non-crystalline In–Ga–Zn oxide with [In]:[Ga]:[Zn] = 2:1:2, O atom (bonded to 1 In, 2 Ga and 1 Zn; 2.92 Å from the defect) at an O vacancy holding one H (charge +1; as H on metal; the missing O was bonded to 1 In, 1 Ga and 1 Zn; nearest metals Ga at 1.7 Å, In at 2.3 Å, Zn at 2.4 Å, In at 3.3 Å and Zn at 3.3 Å)
functional: HSE06 on r2SCAN geometries
remark: such values missed their lab check; a learned potential made the glass
nuclear quadrupole coupling constant C_Q of ¹⁷O: 1.41 MHz

amorphous gallium-zinc oxide (1:1 Ga:Zn), O atom (neighbours Ga at 1.85 Å (which has 4 O), Ga at 1.89 Å (4 O), Ga at 1.98 Å (3 O); 3.07 Å from the defect) at an O vacancy (charge 0; the missing O was bonded to 1 Ga and 3 Zn; nearest metals Zn at 1.6 Å, Ga at 1.6 Å, Zn at 1.8 Å, Ga at 3.0 Å and Zn at 3.0 Å)
functional: LAK on r2SCAN geometries
remark: such values missed their lab check; a learned potential made the glass
nuclear quadrupole coupling constant C_Q of ¹⁷O: 5.18 MHz
EFG asymmetry parameter η: 0.46

non-crystalline In–Ga–Zn oxide with [In]:[Ga]:[Zn] = 2:1:3, O atom (neighbours Zn at 1.98 Å (which has 3 O), In at 2.09 Å (5 O), In at 2.18 Å (6 O), In at 2.18 Å (4 O); 2.59 Å from the defect) at an O vacancy holding one H (charge +1; as H on metal; the missing O was bonded to 2 In and 2 Zn; nearest metals Zn at 1.8 Å, In at 2.0 Å, In at 2.5 Å, Zn at 2.7 Å and In at 3.5 Å)
functional: r2SCAN
remark: such values missed their lab check; a learned potential made the glass
nuclear quadrupole coupling constant C_Q of ¹⁷O: -1.56 MHz
EFG asymmetry parameter η: 0.50

non-crystalline In–Ga–Zn oxide with [In]:[Ga]:[Zn] = 1:3:2, O atom (of a hydroxyl; neighbours Zn at 1.91 Å (which has 4 O), Zn at 2.01 Å (4 O), Zn at 2.09 Å (5 O); H at 0.993 Å; 0.99 Å from the defect) at interstitial H (charge +1; as a hydroxyl; nearest metals Ga at 2.3 Å, Zn at 2.4 Å, Zn at 2.4 Å, Ga at 2.7 Å and Zn at 2.7 Å)
functional: LAK on r2SCAN geometries
remark: such values missed their lab check; a learned potential made the glass; the sign means little, as η is near 1
nuclear quadrupole coupling constant C_Q of ¹⁷O: -4.26 MHz
EFG asymmetry parameter η: 0.89

amorphous indium-gallium oxide (1:5 In:Ga), O atom (bonded to 3 Ga; 3.68 Å from the defect) at an O vacancy with one H 2.9 Å away (charge -1; as H on metal; the missing O was bonded to 4 Ga; the metals nearest to the vacant site are Ga at 1.4 Å, Ga at 1.5 Å, Ga at 2.4 Å, Ga at 3.5 Å and Ga at 3.8 Å)
functional: LAK on r2SCAN geometries
remark: such values missed their lab check; a learned potential made the glass; metals trap two of the electrons, and in HSE06 such forms are almost never as stable as charge +1
nuclear quadrupole coupling constant C_Q of ¹⁷O: 6.25 MHz

amorphous In-Ga-Zn oxide (In:Ga:Zn = 1:3:6), O atom (bonded to 1 Ga and 2 Zn; 3.74 Å from the defect) at interstitial H (charge +1; as a hydroxyl; nearest metals Zn at 2.4 Å, Zn at 2.4 Å, Zn at 2.6 Å, Ga at 2.8 Å and Zn at 2.8 Å)
functional: r2SCAN
remark: such values missed their lab check; a learned potential made the glass; includes a lasting rearrangement of the glass; the sign means little, as η is near 1
nuclear quadrupole coupling constant C_Q of ¹⁷O: -3.82 MHz
EFG asymmetry parameter η: 0.93

amorphous indium-zinc oxide (5:1 In:Zn), O atom (bonded to 4 In at 2.14 to 2.30 Å), sample 6, generated by quenching, no defect introduced
functional: r2SCAN
remark: such values missed their lab check; a learned potential made the glass
nuclear quadrupole coupling constant C_Q of ¹⁷O: 1.37 MHz
EFG asymmetry parameter η: 0.81

amorphous indium-zinc oxide (1:2 In:Zn), O atom (bonded to 2 In and 2 Zn; 3.13 Å from the defect) at an O vacancy with one H 2.9 Å away (charge -1; as H on metal; the missing O was bonded to 4 Zn; the metals nearest to the vacant site are Zn at 1.5 Å, Zn at 1.6 Å, Zn at 1.8 Å, Zn at 2.3 Å and Zn at 3.2 Å)
functional: LAK on r2SCAN geometries
remark: such values missed their lab check; a learned potential made the glass; it may ionize in a larger cell; metals trap two of the electrons, and in HSE06 such forms are almost never as stable as charge +1
nuclear quadrupole coupling constant C_Q of ¹⁷O: -1.39 MHz

amorphous In-Ga-Zn oxide (In:Ga:Zn = 3:2:1), O atom (bonded to 2 In and 1 Ga; 2.80 Å from the defect) at an O vacancy (charge 0; the missing O was bonded to 3 In; nearest metals In at 1.7 Å, In at 2.0 Å, In at 2.3 Å, Ga at 3.0 Å and Ga at 3.5 Å)
functional: LAK on r2SCAN geometries
remark: such values missed their lab check; a learned potential made the glass
nuclear quadrupole coupling constant C_Q of ¹⁷O: 4.32 MHz

amorphous gallium-zinc oxide (1:2 Ga:Zn), O atom (bonded to 1 Ga and 2 Zn; to 1 Ga and 3 Zn without the defect; 2.76 Å from the defect) at an O vacancy with one H 2.8 Å away (charge -1; as H on metal; the missing O was bonded to 3 Ga; the metals nearest to the vacant site are Ga at 1.5 Å, Ga at 1.6 Å, Ga at 2.5 Å, Zn at 3.3 Å and Zn at 3.7 Å)
functional: r2SCAN
remark: such values missed their lab check; a learned potential made the glass; metals trap two of the electrons, and in HSE06 such forms are almost never as stable as charge +1
nuclear quadrupole coupling constant C_Q of ¹⁷O: 5.39 MHz
EFG asymmetry parameter η: 0.57

amorphous gallium-zinc oxide (2:1 Ga:Zn), O atom (neighbours Ga at 1.87 Å (which has 4 O), Ga at 1.94 Å (4 O), Zn at 2.06 Å (3 O), Zn at 2.07 Å (5 O); 3.0 Å from the defect) at an O vacancy (charge 0; the missing O was bonded to 2 Ga and 1 Zn; nearest metals Zn at 1.3 Å, Ga at 1.6 Å, Ga at 2.8 Å, Ga at 3.2 Å and Ga at 3.5 Å)
functional: HSE06 on r2SCAN geometries
remark: such values missed their lab check; a learned potential made the glass; includes a lasting rearrangement of the glass
nuclear quadrupole coupling constant C_Q of ¹⁷O: -3.12 MHz
EFG asymmetry parameter η: 0.35

non-crystalline In–Ga–Zn oxide with [In]:[Ga]:[Zn] = 5:1:6, O atom (bonded to 2 In, 1 Ga and 1 Zn at 1.88 to 2.39 Å), sample 5, generated by quenching, no defect introduced
functional: r2SCAN
remark: such values missed their lab check; a learned potential made the glass; the sign means little, as η is near 1
nuclear quadrupole coupling constant C_Q of ¹⁷O: 1.88 MHz
EFG asymmetry parameter η: 0.94